Simulation summary

When hexagonal Sr₂PtCu₃ in P6/mmm, #191 is calculated with r2SCAN, the bulk modulus K is 62 GPa.
When Ni2AlSi in P21 is calculated with PBE, the bulk modulus K is 171 GPa.